We ran PET-OMat-S (machine-learned potential) on CsRb3Gd4Se8 (R-3m) and found that its Debye temperature from elastic wave velocities is 201.4 K.
We ran MACE-MPA-0 (machine-learned potential) on Yb3GdCu8 (P-4m2) and found that its Debye temperature from elastic wave velocities is 215.6 K.